Calculated properties

Q: What does r2SCAN+D3(BJ) give for AgH$_{4}$WNS$_{4}$ (I$\bar{4}$, #82)?
A: The formation energy is -0.48 eV/atom.

Q: What does TASK give for WMnPb2O6 (C2/m, no. 12)?
A: The magnetic moment is 0.50 μB/atom.

Q: What does Stillinger-Weber (force field) give for Cd$_{8}$S$_{6}$TeSe (Pm, #6)?
A: The bulk modulus is 57 GPa.

Q: What does SevenNet-0 (machine-learned potential) give for CaPb$_{2}$S$_{3}$ (P$\bar{3}$m1, #164)?
A: The elastic constant C44 is 35.48 GPa, the Poisson's ratio (Hill average) is 0.285, the longitudinal speed of sound in a polycrystal is 3.846 km/s, the transverse speed of sound in a polycrystal is 2.109 km/s and the elastic Debye temperature is 236.5 K.

Q: What does r²SCAN give for CmCl$_{3}$ (P6$_{3}$/m, #176) (+3.6% shear deformation between [11$\bar{2}$0] and [1$\bar{1}$00])?
A: The lowest optical phonon at the zone centre (negative if imaginary) is 63.61 cm⁻¹.

Q: What does GGA-PBEsol give for Pt$_{8}$Al (I4/mmm, #139)?
A: The formation energy is -0.33 eV/atom.

Task: estimate the MACE-MPA-0 (machine-learned potential) result for Pt$_{3}$Rh$_{3}$Al$_{2}$ (Pmmm, #47).
Answer: volume 14.6 Å³/atom

Q: What does SevenNet-0 (machine-learned potential) give for Ru$_{6}$Al$_{4}$SiGe (C2/m, #12) (-1% [100] uniaxial strain)?
A: The volume is 13.4 Å³/atom.